Computed values

At the HSE level, neutral V_{Ni} (next to 6 Ga and 4 Ni) in Ga7Ni5Sc [#5] (26-atom simulation cell, with respect to the elemental phases) (remark: doubtful: it includes the strain energy of another functional's geometry) shows a defect formation energy of 1.56 eV.
At the rVV10 level, Ta_{Nb} (8-fold site) in Nb5Se2 [#139] (1/25 substitution) shows an electronic DOS in a window of about ±0.4 eV centered on the Fermi energy of 0.768 states/eV per atom.
At the AM05 level, the Hf2CBi (11-20) surface [#194] (slab thickness = 3.4 Å) (remark: doubtful: it includes the strain energy of another functional's geometry) shows a surface energy of 1.51 J/m2.
According to HSE, neutral V_{As} (site 3 of 4) in Al5InP2As4 [#1] (24-atom simulation cell, with respect to the elemental phases) (remark: doubtful: it includes the strain energy of another functional's geometry) has a defect formation energy of 3.99 eV.
At the HSE12s level, a (110)-cut slab of WVNbTa (~11 Å thick) shows a computed E_gap of 0.00 eV.
According to MACE-MPA-0 (machine-learned potential), Cu2Ru2NiIr [#12] has a heat of formation of 0.13 eV per atom.
According to GGA-PBEsol, MgY3N [R-3c] (remark: without LO-TO splitting) has a maximum zone-center phonon frequency (no LO-TO splitting) of 371 cm⁻¹.
At the r²SCAN level, the Hg2SSe (110) surface [#122] (slab thickness = 10.6 Å) shows a nearest-neighbor distance averaged over all atoms of 2.551 Å, a z_max − z_min of the slab's atomic positions of 8.982 Å and a shortest interatomic contact of 2.488 Å.
According to GGA-PBEsol, neutral V_{Ag} (site 2 of 3) in InAg3Mg4 [#123] (64-atom simulation cell, with respect to the elemental phases) has a defect formation energy of 0.76 eV.
At the PBEsol+DMFT level, the Mn5Nb4Zr (101) surface [#123] (slab thickness = 6.0 Å) shows a highest long-lived on-site d-electron moment in the paramagnetic (PM) phase of 3.706 Bohr magnetons and a largest instantaneous d-shell moment m_inst of 3.821 Bohr magnetons.
At the GGA-PBEsol level, N_{P} (site 1 of 2) in AlGaPSb [#6] (1/8 substitution) shows a computed energy separation between the highest filled and lowest empty states of 0.000 eV.
According to PET-OMat-S (machine-learned potential), the GeSc2Te4 (100) surface [#119] (slab thickness = 14.6 Å) has a surface energy of 0.20 J/m2.
At the r2SCAN+rVV10 level, NiYSiN [#129] shows an electronic DOS in a window of about ±0.2 eV centered on the Fermi energy of 0.356 states/eV per atom.
According to r²SCAN, neutral Mo_{N} in Mo3ZrC2N2 [#12] (cell size N_atoms = 32) has an electronic DOS in a window of about ±0.4 eV centered on the Fermi energy of 0.316 states/eV per atom.
At the r²SCAN level, Sn3Zn4SiP8 [#5] shows an effective mass of electrons of 0.37 m₀.
At the GGA-PBEsol level, the AlSc4YN6 (100) surface [#12] (slab thickness = 14.2 Å) shows an E_vac − E_F of 3.04 eV.